Simulation summary

* CsCl-type OsAl, (100) facet: DFT-PBE work function 4.09 eV
* LuYHg<sub>2</sub> [Fm-3m, No. 225], (110) facet: DFT (r2SCAN) work function 3.73 eV
* Na<sub>2</sub>Ti<sub>2</sub>As<sub>2</sub>H [I4/mmm, No. 139], (001) facet: r2SCAN+rVV10 work function 2.03 eV
* B20 iron monosilicide, (110) facet: DFT (r2SCAN) work function 4.95 eV
* D022-TiGa<sub>3</sub> [I4/mmm, No. 139], (112) facet: r2SCAN+rVV10 work function 4.21 eV
* RaSrNi<sub>2</sub>Si<sub>2</sub> [Pmc2<sub>1</sub>, No. 26], (010) facet, spin-unpolarized: DFT (r2SCAN) work function 1.91 eV
* ZrBe2 [P6/mmm], (10-11) surface: DFT (r2SCAN) work function 3.68 eV
* Y<sub>2</sub>NiRh [Fm-3m, No. 225], (110) facet, spin-unpolarized: DFT (r2SCAN) work function 3.38 eV
* Er<sub>4</sub>Pt<sub>3</sub> [R-3m, No. 166], (01-15) facet: DFT (r2SCAN) work function 3.11 eV
* W<sub>5</sub>B<sub>2</sub> [Cmmm, No. 65], (061) facet: DFT (r2SCAN) work function 4.87 eV
* wolfram, (310) facet: DFT-PBE work function 4.08 eV [measured: work function 4.5 eV ((310) face, cold field emitter)]
* Hf<sub>4</sub>NS [P6<sub>3</sub>/mmc, No. 194], (0001) facet: DFT (r2SCAN) work function 5.06 eV
* CrIr [Pmma], (001) surface, no spin: DFT (r2SCAN) work function 5.02 eV
* L21 YPd<sub>2</sub>In, (110) facet: DFT (r2SCAN) work function 3.61 eV
* ZnGa<sub>8</sub>As<sub>9</sub> [I-4m2, No. 119], (100) facet: DFT (r2SCAN) work function 5.53 eV
* IrAuBe<sub>2</sub> [Fm-3m, No. 225], (110) facet: DFT-PBE work function 5.27 eV